{"formula": "SnSiO4", "sg": "Cmmm", "case": "+6.75% shear strain between [001] and [010]", "xc": "DFT-r2SCAN", "direction-averaged hole mass mh (harmonic mean) [mₑ]": 1.360, "energy relative to the unstrained structure [meV/atom]": 11.95, "shear stress σs [GPa]": 5.760}
{"formula": "Mg4CdZnO6", "sg": "P-3m1, trigonal", "case": "under uniaxial strain of -1% in the [11-20] direction", "xc": "DFT-PBEsol", "direction-averaged hole mass mh (harmonic mean) [mₑ]": 1.271, "energy relative to the unstrained structure [meV/atom]": 0.837, "uniaxial stress σ (positive in tension) [GPa]": -2.488}